Simulation summary

Ba4Pd4Li3AgZn4 in R3m, No. 160
functional: HSE06
density of states within about 0.4 eV of the Fermi level: 0.440 states/eV per atom

W6CoPtNi4 in Amm2, No. 38
functional: HSE06
density of states within about 0.4 eV of the Fermi level: 0.516 states/eV per atom

Cu9AuSn2 in P4/mmm, No. 123, fixed Pd9AuSn2 cell
functional: HISS
density of states within about 0.4 eV of the Fermi level: 0.259 states/eV per atom

Al4Zr2C5 in R-3m, No. 166, +1% uniaxial strain parallel to [1-100]
functional: LDA
density of states within about 0.4 eV of the Fermi level: 0.174 states/eV per atom

In4SeS in R-3m, No. 166
functional: AM05
density of states within about 0.4 eV of the Fermi level: 0.336 states/eV per atom

AuCu5Sn6 in P-3m1, No. 164
functional: TPSS
density of states within about 0.4 eV of the Fermi level: 0.331 states/eV per atom

CSi5 in P3m1
functional: PBEsol
density of states within about 0.4 eV of the Fermi level: 0.116 states/eV per atom

HfCr2N in Cm, No. 8
functional: PBEsol
remark: doubtful
density of states within about 0.4 eV of the Fermi level: 0.829 states/eV per atom
spin polarisation near the Fermi level: -5.73 %
largest spin moment on one atom: 1.084 μB
energy relative to the Cmmm order: 84.86 meV/atom

Ti2FeIr2PdZnGa in I212121, +2.4% uniaxial strain along [100], other dimensions held
functional: HSE06
density of states within about 0.4 eV of the Fermi level: 0.337 states/eV per atom
spin polarisation near the Fermi level: 10.04 %
largest spin moment on one atom: 2.696 μB

Ag2InSbSe4 in Cmme, No. 67
functional: r²SCAN
density of states within about 0.4 eV of the Fermi level: 0.212 states/eV per atom
energy relative to the I-4m2 order: -2.872 meV/atom

SrCu4Sn2 in I4/mcm, No. 140, biaxial ε_∥ = +2.4%, (001) plane
functional: HSE12s
density of states within about 0.4 eV of the Fermi level: 0.259 states/eV per atom
mean in-plane stress, positive in tension: 3.271 GPa

AuTaNbSb3 in I212121
functional: PBEsol
density of states within about 0.4 eV of the Fermi level: 0.513 states/eV per atom

Sc4Mn4PbSi3 in I4mm, No. 107, NM calculation
functional: optB88-vdW
density of states within about 0.4 eV of the Fermi level: 0.905 states/eV per atom

CH4Sb2Te in P21212, No. 18, pressurized to 0.5 GPa
functional: LDA
density of states within about 0.4 eV of the Fermi level: 0.203 states/eV per atom

La2FePdGe4 in Amm2, No. 38, ferromagnetic configuration
functional: PBEsol
density of states within about 0.4 eV of the Fermi level: 0.714 states/eV per atom
spin polarisation near the Fermi level: -22.95 %
largest spin moment on one atom: 0.846 μB

TiAg6Al5 in Cmmm, No. 65, biaxial ε_∥ = +1.5%, (001) plane
functional: WC
density of states within about 0.4 eV of the Fermi level: 0.454 states/eV per atom

BaCaCu8Sb4 in C2/m, No. 12
functional: r2SCAN-L
density of states within about 0.4 eV of the Fermi level: 0.376 states/eV per atom

MoSeTe in P-1, No. 2
functional: rev-vdW-DF2
density of states within about 0.4 eV of the Fermi level: 0.356 states/eV per atom

NbAs in Cmcm
functional: mBEEF
density of states within about 0.4 eV of the Fermi level: 0.489 states/eV per atom

FeGe4O4 in Ibam, No. 72
functional: LDA
density of states within about 0.4 eV of the Fermi level: 0.277 states/eV per atom

FeNi2B in Pnma, No. 62, biaxial ε_∥ = +0.5%, (001) plane
functional: TM
density of states within about 0.4 eV of the Fermi level: 0.704 states/eV per atom
spin polarisation near the Fermi level: -46.04 %
largest spin moment on one atom: 2.437 μB

Ru2VO6 in P-421m, No. 113
functional: rMS-RPBEl
density of states within about 0.4 eV of the Fermi level: 0.463 states/eV per atom

NbPt4Se8Te2 in P3m1, No. 156, pressurized to 1 GPa
functional: r2SCAN+rVV10
density of states within about 0.4 eV of the Fermi level: 0.324 states/eV per atom

Pt3ZnSb2 in Cmcm, No. 63
functional: r2SCAN+rVV10+SOC
density of states within about 0.4 eV of the Fermi level: 0.378 states/eV per atom